rhenium boride (ReB) in P-6m2, (10-10) surface plane
functional: DFT-r2SCAN
surface energy per unit area: 3.25 J/m2

copper scandium nitride (CuSc6N4) in I4/mmm
functional: DFT-r2SCAN
crystallographic density D_x: 4.37 g/cc
E_hull (compound itself excluded from the hull): 37 meV atom⁻¹
cohesive energy (E_coh): 5.91 eV atom⁻¹
total density of states (TDOS) at E_F: 0.25 per eV per atom

SbP in Cmc21
functional: r2SCAN+D4
mean atomic volume: 25.4 Å³ per atom

lithium palladium carbide (Li2PdC6) in R-3m
functional: DFT-HSE06
theoretical direct band gap: 4.14 eV
crystallographic density D_x: 2.29 g/cc
E_hull (compound itself excluded from the hull): 928 meV atom⁻¹